Computed values

PET-MAD-S 1.6 (machine-learned potential) predicts that CoIn3 (space group No. 136) (under biaxial strain of -0.8% in the (100) plane) has an energy relative to the unstrained cell of 1.050 meV/atom and a mean in-plane stress, positive in tension of -1.047 GPa. PET-OMat-S (machine-learned potential) gives Al6N2P3As (space group No. 156) (+2% equibiaxial strain in (0001), other strain components zero) an energy relative to the unstrained cell of 8.731 meV/atom and a mean in-plane stress, positive in tension of 3.833 GPa. MACE-MPA-0 (machine-learned potential) gives BaTiS4 (space group No. 15) (under biaxial strain of -1% in the (100) plane) an energy relative to the unstrained cell of 1.051 meV/atom and a mean in-plane stress, positive in tension of -0.618 GPa. PBEsol gives AgZnGaS3 (space group No. 8) (under biaxial strain of +2% in the (001) plane) an energy relative to the unstrained cell of 4.342 meV/atom and a mean in-plane stress, positive in tension of 1.840 GPa.